Relaxed structures from a DFT study of a regular Si-O bond near the interface of HfO2/SiO2 on Si0.75Ge0.25(001) strained to Si

They can include metastable forms and reference structures, such as a clean host or a free molecule. Learned potentials proposed many of the starting structures, and made any amorphous part.

A reaction's end (ClGe22H5Hf33O130Si100), relaxed in r2SCAN:
291
Lattice="10.8885 0 0 0 10.8885 0 1.0626 -0.3853 38.1647" pbc="T T T"
O 2.851 2.775 0.081
O 8.32 8.145 0.126
Si 4.058 3.871 0.218
Si 9.486 9.28 0.194
Si 1.603 1.757 0.326
Si 2.01 7.068 0.29
Si 4.08 9.4 0.275
Si 7.214 6.989 0.397
Si 7.513 1.811 0.484
Si 9.154 3.582 0.481
Ge 2.838 0.067 1.538
Si 0.255 8.149 1.494
Si 8.528 0.061 1.631
Si 5.688 2.785 1.604
Si 3.083 5.517 1.633
Ge 5.599 8.192 1.624
Ge 8.314 5.4 1.729
Ge 0.077 2.765 1.761
Si 4.305 1.387 2.933
Ge 1.569 4.223 2.99
Si 9.819 6.801 2.956
Si 1.53 9.533 2.965
Ge 7.031 9.625 2.963
Si 6.926 4.102 3.13
Si 4.347 6.818 3.105
Si 9.777 1.304 3.17
Ge 8.413 8.172 4.341
Si 5.625 0.053 4.367
Ge 2.943 2.749 4.35
Si 8.357 2.725 4.422
Si 0.214 5.52 4.428
Si 2.923 8.211 4.363
Si 0.27 -0.033 4.464
Si 5.662 5.485 4.508
Si 6.987 1.38 5.748
Si 1.577 6.866 5.749
Si 1.6 1.381 5.796
Si 4.269 4.118 5.778
Si 9.746 4.109 5.772
Si 7.053 6.844 5.817
Si 9.751 9.532 5.768
Si 4.296 9.561 5.761
Ge 8.367 0.016 7.131
Ge 5.624 2.731 7.138
Si 2.978 0.056 7.158
Si 0.221 2.746 7.152
Ge 2.917 5.495 7.155
Si 8.422 5.486 7.163
Si 5.668 8.208 7.159
Ge 11.08 8.161 7.163
Si 9.747 1.385 8.519
Si 1.554 4.119 8.543
Ge 7.011 4.134 8.533
Si 4.328 6.834 8.539
Ge 1.58 9.582 8.534
Si 4.305 1.385 8.579
Si 9.735 6.812 8.592
Si 7.018 9.549 8.557
Si 5.701 0.043 9.929
Si 11.047 0.016 9.903
Ge 8.37 2.715 9.942
Si 2.962 2.807 9.893
Si 5.645 5.483 9.938
Si 11.106 5.462 9.944
Ge 2.973 8.191 9.947
Si 8.371 8.195 9.937
Si 1.565 1.41 11.123
Si 9.711 4.128 11.281
Si 1.573 6.823 11.319
Si 6.997 6.84 11.286
Si 4.381 9.577 11.284
Si 9.704 9.557 11.345
Si 7.013 1.358 11.391
Si 4.324 4.126 11.351
Ge 2.965 0.123 12.505
Ge 11.071 2.674 12.536
Si 2.99 5.548 12.691
Ge 8.341 5.483 12.697
Ge 5.694 8.205 12.743
Si 11.102 8.193 12.675
Si 8.346 -0.012 12.793
Si 5.676 2.746 12.76
Ge 1.576 4.09 13.873
Si 1.647 9.612 13.871
Si 4.299 1.345 14.072
Si 9.782 1.333 14.053
Si 9.753 6.861 14.076
Si 6.995 4.11 14.173
Si 4.251 6.918 14.178
Ge 7.044 9.536 14.349
Si 2.657 2.526 15.22
Si 10.935 5.225 15.227
Si 0.557 0.203 15.298
Si 8.733 2.973 15.321
Si 3.263 8.775 15.331
Si 5.058 10.427 15.398
Si 5.848 5.771 15.456
Si 8.264 7.845 15.626
O 1.583 1.4 15.728
O 9.836 4.112 15.793
O 7.074 6.763 15.896
H 0.822 5.828 16.331
O 3.075 3.32 16.573
O 8.233 2.177 16.66
O 11.212 10.306 16.734
H 5.287 -0.031 16.809
O 2.452 8.642 16.795
O 5.115 5.433 16.875
O 8.923 8.092 17.116
Si 1.282 9.377 17.665
O 6.489 3.539 17.955
Si 7.886 2.734 18.142
Si 2.609 3.378 18.12
O 1.09 3.98 18.249
O 10.084 5.939 18.156
Si 5.337 4.632 18.255
Si 9.799 7.52 18.366
O 11.222 8.3 18.401
O 9.237 3.513 18.631
O 2.694 1.887 18.723
O 3.855 4.198 18.79
Si 10.524 4.513 18.813
O 2.085 10.221 18.828
O 7.481 1.559 19.145
Cl 4.502 8.178 19.128
H 3.608 9.151 19.15
O 5.999 5.517 19.436
Si 2.109 0.746 19.685
O 9.007 7.748 19.785
O 0.59 1.21 20.023
O 6.693 10.141 20.152
Si 7.554 0.598 20.431
O 10.727 4.748 20.386
O 9.144 0.279 20.61
O 2.972 0.544 21.023
Si 6.379 5.159 20.973
Si 10.422 1.027 21.215
O 7.825 4.514 21.264
Si 9.161 7.991 21.388
Hf 5.936 8.795 21.367
O 5.267 4.125 21.582
O 6.331 6.636 21.662
O 7.093 1.271 21.815
O 3.259 5.751 21.836
O 10.322 8.953 21.784
O 10.074 2.418 22.049
Hf 9.717 4.463 21.999
O 9.297 6.576 22.23
O 4.157 8.229 22.208
O 7.79 8.547 22.161
O 2.833 3.123 22.31
Si 3.878 4.34 22.35
O 1.553 7.696 22.302
O 11.082 0.276 22.491
Si 3 7.156 22.578
O 5.382 10.28 22.696
Hf 3.147 1.01 22.961
O 11.294 4.817 23.309
Hf 0.683 9.221 23.296
Hf 7.548 6.624 23.479
O 2.566 9.95 23.461
Hf 6.567 0.836 23.675
O 4.891 1.948 23.734
O 1.597 1.805 23.911
O 3.835 4.563 24.01
O 6.463 4.983 23.979
Hf 10.439 1.526 24.118
O 8.855 4.846 24.1
O 8.418 1.966 24.163
O 3.311 7.147 24.247
Hf 1.838 3.817 24.343
O 5.872 7.571 24.254
Hf 4.455 9.158 24.258
O 11.451 7.807 24.821
Hf 10.413 6.018 24.896
O 8.709 7.428 24.939
O 10.626 10.584 24.886
O 6.224 10.122 25.023
O 3.716 0.33 25.206
Hf 7.504 3.585 25.169
Hf 5.03 5.885 25.161
O 10.99 3.057 25.418
O 1.359 5.458 25.644
O 6.575 1.648 25.688
Hf 4.534 2.18 25.875
O 2.711 2.998 26.068
O 5.586 3.984 26.095
Hf 2.15 7.295 26.173
O 3.703 8.757 26.171
O 6.694 6.24 26.498
O 3.75 5.996 26.682
O 8.596 9.745 26.674
O 9.766 5.971 26.767
Hf 6.812 -0.266 26.894
Hf 8.285 7.561 26.938
Hf 10.514 10.398 26.945
O 1.448 0.754 26.998
O 1.271 9.098 27.024
Hf 3.015 10.452 27.047
O 7.99 3.729 27.065
O 9.919 1.43 27.187
Hf 0.935 2.695 27.318
O 4.686 0.867 27.504
O 6.481 8.8 27.706
Hf 6.505 4.888 28.06
O 1.942 6.886 28.24
O 9.966 7.921 28.174
O 7.259 1.106 28.337
O 10.381 3.89 28.359
Hf 8.87 2.468 28.53
O 2.231 3.773 28.485
O 4.897 3.645 28.62
Hf 3.374 5.452 28.661
O 8.016 6.148 28.718
Hf 9.946 5.832 28.908
O 5.22 6.367 29.014
O 2.766 9.701 29.014
O 10.61 10.313 29.029
Hf 0.826 8.49 29.131
Hf 5.592 1.849 29.358
O 0.919 1.844 29.503
Hf 5.76 8.311 29.541
O 7.294 3.439 29.561
O 5.401 10.466 29.819
O 3.721 1.484 30.052
O 11.057 6.918 30.272
O 9.271 1.854 30.429
Hf 2.351 2.946 30.36
O 2.897 5.089 30.547
O 7.379 8.196 30.518
Hf 10.893 0.468 30.739
Hf 3.593 10.339 30.67
O 9.532 4.641 30.892
O 4.393 8.448 31.04
O 0.919 9.34 31.039
O 5.846 2.477 31.394
Hf 7.923 3.218 31.549
O 1.941 0.836 31.758
O 1.048 3.662 31.813
Si 10.57 4.481 32.111
Si 7.705 8.386 32.089
O 3.496 3.355 32.231
O 7.067 4.905 32.223
Hf 11.158 7.846 32.291
O 9.877 0.07 32.433
O 2.385 7.188 32.415
O 9.165 7.823 32.357
O 7.456 9.931 32.472
Hf 2.506 5.16 32.618
Si 4.828 2.576 32.669
O 7.803 1.684 32.788
O 11.227 5.791 32.778
O 6.492 7.568 32.899
O 3.204 9.815 32.854
O 4.258 1.094 33.045
Si 8.404 0.224 33.078
Si 2.744 0.454 33.145
O 4.718 5.92 33.095
Hf 4.048 7.929 33.108
O 9.747 3.566 33.211
Si 6.368 5.916 33.236
O 5.44 3.299 33.999
O 11.196 8.703 34.082
O 1.921 0.763 34.464
O 2.431 5.171 34.582
O 7.182 5.822 34.65
O 8.26 0.044 34.704
Si 9.972 3.417 34.871
O 3.411 7.587 34.969
O 11.5 2.868 35.207
O 8.781 2.49 35.415
O 9.633 4.897 35.413
O 9.256 7.455 35.392
O 3.483 2.529 35.48
Si 5.111 2.782 35.526
Si 10.756 8.123 35.513
Si 1.951 1.948 35.58
Si 8.485 6.045 35.606
Si 2.435 6.427 35.596
Si 7.8 1.221 35.709
O 6.187 1.547 35.666
O 11.816 6.96 35.882
O 5.448 3.781 36.774
O 10.816 9.203 36.76
O 1.858 1.263 37.046
O 2.848 5.859 37.067
O 7.873 5.975 37.11
O 8.123 0.759 37.215
H 5.795 9.589 37.234
H 10.719 3.635 37.331
O 4.028 7.917 37.965

A reaction's end (ClGe22H5Hf33O130Si100), relaxed in r2SCAN:
291
Lattice="10.8885 0 0 0 10.8885 0 1.0626 -0.3853 38.1647" pbc="T T T"
O 2.836 2.765 0.071
O 8.304 8.136 0.118
Si 4.044 3.86 0.221
Si 9.471 9.269 0.199
Si 1.589 1.747 0.322
Si 1.992 7.053 0.293
Si 4.06 9.386 0.27
Si 7.2 6.979 0.396
Si 7.497 1.799 0.484
Si 9.135 3.569 0.479
Ge 2.818 0.053 1.532
Si 0.235 8.133 1.494
Si 8.507 0.048 1.631
Si 5.669 2.769 1.601
Si 3.063 5.502 1.636
Ge 5.578 8.177 1.618
Ge 8.294 5.387 1.726
Ge 0.059 2.75 1.756
Si 4.282 1.372 2.927
Ge 1.546 4.208 2.989
Si 9.797 6.787 2.954
Si 1.509 9.519 2.961
Ge 7.007 9.611 2.958
Si 6.905 4.087 3.124
Si 4.327 6.805 3.102
Si 9.757 1.29 3.168
Ge 2.918 2.73 4.346
Ge 8.387 8.156 4.336
Si 5.598 0.037 4.359
Si 8.333 2.709 4.416
Si 0.188 5.503 4.424
Si 2.899 8.196 4.358
Si 5.639 5.467 4.503
Si 0.246 10.837 4.46
Si 6.958 1.364 5.738
Si 1.551 6.85 5.742
Si 1.574 1.362 5.793
Si 4.242 4.101 5.771
Si 9.719 4.092 5.767
Si 7.029 6.824 5.812
Si 4.272 9.545 5.754
Si 9.723 9.515 5.763
Ge 8.334 -0.001 7.12
Ge 5.595 2.713 7.129
Si 11.079 2.727 7.144
Ge 2.885 5.474 7.146
Si 5.639 8.186 7.146
Si 2.951 0.035 7.153
Si 8.397 5.468 7.162
Ge 11.049 8.139 7.155
Si 9.707 1.373 8.507
Si 1.522 4.098 8.535
Ge 6.977 4.119 8.525
Si 4.291 6.818 8.524
Si 6.993 9.52 8.541
Ge 1.545 9.562 8.523
Si 4.276 1.367 8.571
Si 9.716 6.787 8.594
Si 5.67 0.011 9.904
Si 11.005 0 9.881
Ge 8.338 2.708 9.938
Si 2.925 2.787 9.886
Si 5.605 5.47 9.921
Ge 2.922 8.157 9.936
Si 8.347 8.173 9.927
Si 11.084 5.432 9.954
Si 1.512 1.393 11.105
Si 4.328 9.555 11.247
Si 4.284 4.115 11.335
Si 9.674 4.115 11.295
Si 1.549 6.785 11.343
Si 6.973 6.812 11.264
Si 9.695 9.527 11.33
Si 6.984 1.323 11.359
Ge 2.9 0.087 12.468
Ge 11.038 2.652 12.546
Si 5.622 2.702 12.7
Si 2.972 5.515 12.733
Ge 8.315 5.491 12.709
Si 11.055 8.145 12.687
Ge 5.646 8.182 12.686
Si 8.334 -0.033 12.758
Ge 1.496 4.091 13.915
Si 1.64 9.547 13.861
Si 4.198 1.359 14.002
Si 9.759 1.287 14.069
Si 6.957 4.027 14.101
Si 9.613 6.962 14.135
Si 4.285 6.904 14.191
Ge 6.941 9.57 14.258
Si 2.572 2.485 15.237
Si 10.819 5.272 15.201
Si 0.544 0.116 15.292
Si 8.692 2.948 15.307
Si 3.309 8.78 15.323
Si 5.008 10.505 15.338
Si 5.885 5.673 15.418
Si 7.957 7.934 15.741
O 1.553 1.308 15.796
O 9.764 4.114 15.779
O 7.303 6.435 15.775
H 0.734 5.837 16.311
O 3.076 3.251 16.581
H 5.228 0.142 16.709
O 8.183 2.179 16.664
O 11.174 10.1 16.71
O 2.56 8.652 16.822
H 9.892 8.946 16.81
O 5.155 5.409 16.853
O 9.314 8.174 17.073
Cl 6.589 8.582 17.41
Si 1.399 9.351 17.704
O 6.492 3.549 18.05
Si 2.631 3.392 18.125
Si 7.875 2.717 18.157
O 1.096 3.964 18.23
O 10.092 5.905 18.193
Si 5.348 4.671 18.267
Si 9.989 7.471 18.481
O 0.521 8.229 18.501
O 9.249 3.471 18.64
O 2.744 1.952 18.822
O 3.848 4.267 18.77
Si 10.539 4.455 18.822
O 2.044 10.331 18.798
O 7.489 1.52 19.146
O 5.986 5.573 19.452
Si 2.116 0.784 19.713
O 9.103 7.751 19.813
O 0.595 1.261 20.058
O 6.688 10.114 20.189
Si 7.559 0.579 20.442
O 10.756 4.707 20.392
O 9.153 0.267 20.63
Si 6.411 5.183 20.965
O 2.955 0.551 21.064
Si 10.426 1.031 21.236
O 7.858 4.531 21.248
Si 9.229 7.998 21.425
Hf 6.016 8.796 21.454
O 5.304 4.153 21.593
O 6.406 6.654 21.674
O 7.103 1.255 21.829
O 3.27 5.751 21.829
O 10.388 8.97 21.783
Hf 9.741 4.455 22.006
O 10.066 2.415 22.079
O 4.171 8.226 22.056
O 7.873 8.565 22.212
O 2.873 3.132 22.331
O 9.354 6.578 22.252
O 1.571 7.696 22.317
Si 3.909 4.357 22.353
O 11.091 0.285 22.513
Si 3.034 7.178 22.538
O 5.433 10.264 22.742
Hf 3.171 1.029 22.975
O 11.318 4.813 23.313
Hf 0.727 9.234 23.31
Hf 7.597 6.623 23.496
O 2.617 9.945 23.467
Hf 6.601 0.845 23.705
O 4.926 1.953 23.754
O 1.617 1.813 23.917
O 3.863 4.592 24.012
O 6.492 4.995 23.983
Hf 10.461 1.534 24.138
O 8.883 4.853 24.111
O 8.437 1.97 24.182
O 3.368 7.196 24.212
O 5.904 7.6 24.212
Hf 1.87 3.827 24.345
Hf 4.472 9.179 24.288
O 11.485 7.82 24.831
Hf 10.45 6.025 24.901
O 8.749 7.44 24.949
O 10.66 10.589 24.901
O 6.239 10.137 25.062
O 3.736 0.337 25.223
Hf 7.526 3.595 25.18
Hf 5.061 5.91 25.15
O 11.018 3.074 25.427
O 1.401 5.474 25.636
O 6.602 1.662 25.713
Hf 4.563 2.191 25.895
O 2.74 3.007 26.069
O 5.611 4.002 26.093
Hf 2.181 7.309 26.177
O 3.738 8.766 26.191
O 6.721 6.258 26.486
O 3.781 6.013 26.673
O 8.621 9.756 26.685
O 9.806 5.982 26.772
Hf 6.837 -0.259 26.925
Hf 8.316 7.574 26.947
O 1.473 0.765 27.008
O 1.301 9.109 27.033
Hf 10.539 10.406 26.958
O 8.017 3.745 27.07
Hf 3.038 10.464 27.067
O 9.94 1.44 27.19
Hf 0.957 2.704 27.324
O 4.712 0.874 27.517
O 6.512 8.8 27.719
Hf 6.528 4.902 28.055
O 1.969 6.894 28.236
O 9.993 7.933 28.18
O 7.286 1.118 28.356
O 10.407 3.901 28.364
Hf 8.895 2.48 28.541
O 2.257 3.778 28.483
O 4.922 3.651 28.608
Hf 3.397 5.456 28.657
O 8.04 6.161 28.71
Hf 9.97 5.84 28.914
O 5.242 6.371 29.011
O 2.786 9.711 29.029
O 10.634 10.321 29.036
Hf 0.851 8.498 29.142
Hf 5.615 1.866 29.366
O 0.936 1.852 29.503
Hf 5.778 8.312 29.549
O 7.314 3.454 29.562
O 5.428 10.47 29.821
O 3.743 1.494 30.053
O 11.085 6.921 30.273
O 9.293 1.869 30.435
Hf 2.368 2.952 30.362
O 2.921 5.095 30.541
O 7.394 8.185 30.524
Hf 10.912 0.476 30.748
Hf 3.625 10.35 30.681
O 9.546 4.657 30.889
O 4.413 8.454 31.046
O 0.926 9.347 31.048
O 5.859 2.495 31.395
Hf 7.939 3.23 31.555
O 1.958 0.843 31.755
O 1.06 3.674 31.807
Si 10.582 4.49 32.109
Si 7.718 8.385 32.094
O 3.505 3.361 32.231
O 7.076 4.916 32.219
Hf 11.17 7.854 32.303
O 9.887 0.077 32.434
O 2.397 7.197 32.416
O 9.178 7.822 32.36
O 7.469 9.934 32.461
Hf 2.518 5.168 32.617
Si 4.839 2.586 32.67
O 7.809 1.687 32.78
O 11.239 5.798 32.781
O 6.502 7.575 32.907
O 3.218 9.821 32.855
O 4.272 1.099 33.035
Si 8.412 0.228 33.075
Si 2.756 0.46 33.145
O 4.725 5.926 33.09
Hf 4.057 7.935 33.119
O 9.751 3.572 33.202
Si 6.375 5.921 33.237
O 5.444 3.308 34.001
O 11.198 8.711 34.089
O 1.925 0.765 34.457
O 2.44 5.171 34.576
O 7.184 5.819 34.649
O 8.26 0.044 34.697
Si 9.973 3.417 34.866
O 3.416 7.583 34.972
O 11.502 2.87 35.195
O 8.781 2.488 35.402
O 9.635 4.897 35.406
O 9.256 7.453 35.386
O 3.483 2.529 35.47
Si 5.11 2.783 35.527
Si 10.754 8.122 35.517
Si 1.951 1.949 35.576
Si 8.486 6.043 35.606
Si 2.435 6.423 35.598
Si 7.799 1.22 35.705
O 6.186 1.547 35.657
O 11.817 6.956 35.872
O 5.442 3.777 36.778
O 10.812 9.196 36.766
O 1.849 1.26 37.036
O 2.837 5.845 37.066
O 7.868 5.966 37.105
O 8.12 0.754 37.207
H 5.772 9.574 37.226
H 10.694 3.616 37.324
O 4.006 7.904 37.962

A reaction's end (ClGe22H5Hf33O130Si100), relaxed in r2SCAN:
291
Lattice="10.8885 0 0 0 10.8885 0 1.0626 -0.3853 38.1647" pbc="T T T"
O 2.84 2.751 0.079
O 8.308 8.122 0.13
Si 4.044 3.849 0.227
Si 9.472 9.258 0.205
Si 1.589 1.736 0.324
Si 1.993 7.043 0.292
Si 4.066 9.373 0.28
Si 7.201 6.968 0.403
Si 7.497 1.789 0.485
Si 9.138 3.556 0.486
Ge 2.82 0.04 1.537
Si 0.239 8.121 1.499
Si 8.507 0.036 1.635
Si 5.671 2.757 1.608
Si 3.062 5.49 1.639
Ge 5.582 8.164 1.631
Ge 8.296 5.373 1.732
Ge 0.061 2.736 1.765
Si 4.288 1.355 2.934
Ge 1.552 4.191 2.996
Si 9.803 6.77 2.958
Si 1.515 9.504 2.968
Ge 7.014 9.595 2.969
Si 6.91 4.073 3.133
Si 4.329 6.788 3.109
Si 9.759 1.275 3.175
Ge 8.396 8.137 4.344
Si 5.605 0.02 4.37
Ge 2.926 2.714 4.354
Si 8.337 2.694 4.427
Si 0.194 5.486 4.432
Si 2.904 8.179 4.368
Si 5.642 5.451 4.512
Si 0.251 10.821 4.467
Si 1.583 1.344 5.801
Si 6.966 1.345 5.751
Si 4.251 4.081 5.783
Si 9.728 4.074 5.777
Si 1.559 6.831 5.753
Si 7.036 6.806 5.82
Si 4.279 9.526 5.766
Si 9.734 9.495 5.771
Ge 8.347 -0.022 7.13
Ge 5.6 2.69 7.145
Si 2.959 0.017 7.165
Si 0.201 2.707 7.154
Si 8.402 5.447 7.17
Ge 2.895 5.454 7.157
Ge 11.06 8.122 7.169
Si 5.651 8.169 7.16
Si 9.73 1.34 8.518
Si 1.533 4.077 8.547
Ge 6.996 4.085 8.537
Si 4.31 6.789 8.534
Ge 1.561 9.54 8.539
Si 4.282 1.344 8.591
Si 9.715 6.773 8.6
Si 7.001 9.511 8.556
Si 5.684 -0.001 9.932
Si 11.029 -0.024 9.908
Ge 8.353 2.659 9.947
Si 2.928 2.761 9.907
Si 5.623 5.433 9.931
Ge 2.955 8.142 9.944
Si 8.353 8.163 9.94
Si 11.082 5.413 9.95
Si 1.528 1.368 11.15
Si 4.302 4.079 11.348
Si 9.695 4.066 11.288
Si 1.557 6.772 11.317
Si 6.972 6.8 11.266
Si 4.358 9.53 11.276
Si 7.002 1.3 11.403
Si 9.687 9.525 11.354
Ge 2.945 0.068 12.506
Ge 11.028 2.615 12.587
Ge 8.309 5.433 12.666
Si 2.967 5.493 12.694
Ge 5.67 8.155 12.725
Si 11.097 8.158 12.663
Si 8.336 -0.058 12.829
Si 5.651 2.689 12.751
Ge 1.581 4.02 13.895
Si 1.633 9.564 13.884
Si 9.763 6.779 14.021
Si 4.293 1.276 14.068
Si 9.736 1.293 14.142
Si 6.956 4.076 14.146
Si 4.222 6.882 14.163
Ge 7.032 9.443 14.345
Si 2.667 2.455 15.245
Si 10.944 5.185 15.221
Si 0.552 0.147 15.321
Si 8.681 3.001 15.355
Si 5.797 5.721 15.442
Si 3.256 8.729 15.351
Si 5.055 10.357 15.39
Si 8.267 7.704 15.565
O 1.582 1.343 15.758
O 9.82 4.11 15.802
O 7.07 6.653 15.884
H 0.805 5.83 16.321
O 3.114 3.246 16.593
O 8.071 2.386 16.73
O 11.247 10.19 16.718
H 5.247 -0.089 16.798
O 2.521 8.606 16.85
O 5.041 5.455 16.87
O 8.967 7.893 17.081
Cl 8.24 10.674 17.263
H 8.592 9.427 17.394
Si 1.323 9.321 17.703
Si 2.645 3.327 18.138
O 6.551 3.804 18.147
O 10.115 5.833 18.191
Si 7.846 2.854 18.259
O 1.119 3.908 18.259
Si 5.281 4.777 18.311
Si 9.854 7.405 18.377
O 11.254 8.205 18.387
O 9.298 3.427 18.741
O 2.744 1.853 18.768
O 3.837 4.212 18.815
Si 10.583 4.433 18.867
O 1.979 10.227 18.874
O 7.316 1.721 19.263
O 5.815 5.755 19.492
Si 2.09 0.728 19.711
O 9.024 7.705 19.767
O 0.595 1.277 20.065
O 6.628 10.162 20.151
Si 7.505 0.631 20.428
O 10.807 4.731 20.429
O 9.108 0.336 20.519
Si 6.364 5.277 20.952
O 2.939 0.549 21.068
Si 10.37 1.064 21.193
O 7.826 4.624 21.158
Si 9.204 8.011 21.363
Hf 5.993 8.87 21.476
O 5.3 4.208 21.594
O 6.38 6.725 21.701
O 10.387 8.97 21.684
O 3.253 5.783 21.821
O 7.116 1.218 21.875
O 10.009 2.447 22.043
Hf 9.697 4.492 21.981
O 4.149 8.265 22.054
O 9.323 6.615 22.244
O 7.869 8.622 22.177
O 2.878 3.155 22.324
Si 3.899 4.393 22.349
O 1.551 7.72 22.304
O 10.972 0.292 22.491
Si 3.015 7.211 22.527
O 5.368 10.323 22.758
Hf 3.165 1.049 22.968
O 11.277 4.826 23.3
Hf 0.678 9.254 23.266
Hf 7.575 6.674 23.496
O 2.561 9.975 23.465
Hf 6.579 0.869 23.741
O 4.913 1.994 23.773
O 1.575 1.829 23.861
O 3.836 4.631 24.006
O 6.468 5.042 23.976
Hf 10.421 1.558 24.106
O 8.85 4.89 24.097
O 8.404 2.019 24.189
O 3.342 7.231 24.205
O 5.877 7.646 24.218
Hf 1.842 3.843 24.317
Hf 4.427 9.211 24.293
O 11.454 7.848 24.805
Hf 10.424 6.052 24.884
O 8.728 7.481 24.949
O 10.624 10.623 24.89
Hf 5.035 5.946 25.143
O 6.215 10.158 25.071
O 3.713 0.356 25.215
Hf 7.498 3.637 25.177
O 11 3.088 25.41
O 1.375 5.498 25.612
O 6.583 1.688 25.738
Hf 4.542 2.219 25.901
O 2.711 3.023 26.042
O 5.582 4.033 26.084
Hf 2.145 7.333 26.161
O 3.707 8.787 26.194
O 6.7 6.279 26.483
O 3.75 6.04 26.663
O 8.595 9.784 26.693
O 9.785 6.005 26.76
Hf 6.806 -0.239 26.939
Hf 8.292 7.598 26.945
Hf 10.514 10.437 26.942
O 1.451 0.788 27.003
O 1.269 9.13 27.024
O 7.993 3.77 27.07
Hf 3.011 10.485 27.065
O 9.921 1.469 27.193
Hf 0.93 2.726 27.303
O 4.688 0.885 27.517
O 6.492 8.812 27.721
Hf 6.503 4.923 28.052
O 1.93 6.908 28.223
O 9.963 7.948 28.182
O 7.267 1.136 28.367
O 10.388 3.923 28.358
Hf 8.873 2.506 28.54
O 2.24 3.79 28.467
O 4.901 3.656 28.592
Hf 3.362 5.479 28.642
O 8.016 6.177 28.707
Hf 9.949 5.862 28.907
O 5.212 6.384 29.004
O 2.759 9.726 29.023
O 10.612 10.341 29.028
Hf 0.822 8.519 29.134
Hf 5.594 1.885 29.366
O 0.916 1.872 29.503
Hf 5.756 8.322 29.549
O 7.29 3.476 29.564
O 5.403 10.477 29.814
O 3.724 1.507 30.053
O 11.061 6.94 30.271
O 9.273 1.888 30.433
Hf 2.35 2.969 30.351
O 2.897 5.112 30.53
O 7.371 8.192 30.528
Hf 10.892 0.493 30.74
Hf 3.601 10.36 30.676
O 9.528 4.669 30.891
O 4.39 8.465 31.044
O 0.907 9.363 31.043
O 5.843 2.506 31.396
Hf 7.922 3.245 31.554
O 1.939 0.855 31.754
O 1.046 3.688 31.803
Si 10.566 4.502 32.108
Si 7.699 8.4 32.096
O 3.492 3.38 32.223
O 7.063 4.93 32.225
Hf 11.152 7.868 32.297
O 9.87 0.09 32.428
O 2.38 7.211 32.415
O 9.16 7.841 32.363
O 7.449 9.951 32.457
Hf 2.502 5.183 32.608
Si 4.821 2.6 32.669
O 7.795 1.703 32.783
O 11.222 5.811 32.777
O 6.487 7.59 32.915
O 3.203 9.835 32.855
O 4.251 1.115 33.038
Si 8.397 0.242 33.071
Si 2.738 0.473 33.142
O 4.711 5.94 33.089
Hf 4.04 7.948 33.118
O 9.744 3.581 33.205
Si 6.36 5.936 33.241
O 5.428 3.317 34.004
O 11.185 8.714 34.092
O 1.911 0.774 34.459
O 2.427 5.177 34.57
O 8.25 0.052 34.693
O 7.169 5.83 34.655
Si 9.965 3.424 34.868
O 3.402 7.59 34.973
O 11.493 2.877 35.205
O 8.774 2.493 35.407
O 9.623 4.902 35.411
O 9.245 7.457 35.395
O 3.474 2.533 35.479
Si 5.101 2.787 35.529
Si 10.745 8.123 35.519
Si 1.941 1.954 35.581
Si 8.474 6.048 35.61
Si 2.425 6.425 35.595
Si 7.792 1.225 35.704
O 6.179 1.552 35.656
O 11.806 6.956 35.875
O 5.436 3.774 36.785
O 10.805 9.192 36.773
O 1.844 1.259 37.041
O 2.832 5.843 37.062
O 7.86 5.964 37.111
O 8.113 0.754 37.207
H 5.785 9.559 37.239
H 10.699 3.608 37.333
O 4.015 7.889 37.969
